DFT results

According to DFT-PBE, cubic TiAl3 (remark: doubtful: it includes the strain energy of another functional's geometry) has an E − E(C2/m) of -215.3 meV/atom. According to SevenNet-l3i5 (machine-learned potential), NbTi3O8 (P2/m, monoclinic) has an E − E(C2/m) of -0.40 meV/atom. According to DFT (LDA), γ-Y2Si2O7 (P21/c) (remark: doubtful: it includes the strain energy of another functional's geometry) has an E − E(C2/m) of 0.99 meV/atom. According to revPBE, InSn (Pm-3m) (remark: doubtful: it includes the strain energy of another functional's geometry) has an E − E(C2/m) of 18.15 meV/atom. At the PET-OMAD-S (machine-learned potential) level, BiI (Fm-3m, cubic) (remark: doubtful: it includes the strain energy of another functional's geometry) shows an E − E(C2/m) of 507.1 meV/atom. At the DFT (LDA) level, NaIn (Pm-3m) (remark: doubtful: it includes the strain energy of another functional's geometry) shows an E − E(C2/m) of 24.90 meV/atom. At the SevenNet-l3i5 (machine-learned potential) level, ZnSnO3 (Pnma, orthorhombic) shows an E − E(C2/m) of 24.84 meV/atom. According to DFT-PBE, ilmenite-type LiNbO3 (remark: doubtful: it includes the strain energy of another functional's geometry) has an E − E(C2/m) of -23.73 meV/atom.